Formula & System & Method & Remark & Result \\
\hline
bare W(110) & surface W atom (bonded to 10 W, and to 2 C of the adsorbate; level with the adsorbate-free surface's top heavy atom; one of 2 alike) beside intact adsorbed 3-hexyne, coverage 0.88 per nm² & r2SCAN ΔSCF on r2SCAN+rVV10 geometries & its lab check passed, but had no case like this & W 4f7/2 XPS peak position on a Fermi-referenced binding-energy scale calibrated with one measured line 31.37 eV; W 4f7/2 CLS relative to the substrate component -0.03 eV; W 4f7/2 CLS in the initial-state approximation, relative to the substrate peak 0.12 eV; final-state component of the W 4f7/2 CLS (referenced to the substrate line) -0.15 eV \\
amorphous SiO$_2$ with a surface Si-CH$_3$ density of 4.1 nm⁻² & C atom (bonded to 3 H and N; one of 2 alike) of intact adsorbed 1,3-dimethylimidazol-2-ylidene, surface coverage 0.69 nm⁻² & HSE06 ΔSCF on r2SCAN+rVV10 geometries & its lab check passed, but had no case like this; one small patch, and a learned potential made the glass & C 1s binding energy (referenced to the vacuum level of the adsorbate-free surface, calibrated to one measured line) 291.32 eV \\
aqueous Si-N acid hydrolysis of Si(NH$_2$)$_2$F-NHSiH$_3$ (SiN cluster model) with H$_3$O⁺ & 4 added explicit waters, c(etchant) = 1 mol/L, associative path instead of the lowest path located & LC-ωPBE-D3(BJ)/SMD//B3LYP-D4 & this method missed its lab check; a structure keeps a stray imaginary mode; ωB97M-V's Si-N barriers are far below those from measured etch rates & activation free energy at 25 °C (largest rise from the reactants or any earlier minimum) 32.2 kJ mol⁻¹ \\
regular Si-O bond near the interface of SiO2 on the polar faces of GaN & 1.3 Å into the amorphous SiO2 from interface 1, the Ga face, (0001), of GaN against SiO2, total charge 0, reaction: Si-O + H2O → Si-OH + H-O & HISS & one path at one site in one model; an end point may not be fully relaxed; more than one step, with one saddle converged; not checked against measurements & transition-state energy relative to the isolated neutral site and gas-phase H$_2$O 0.79 eV \\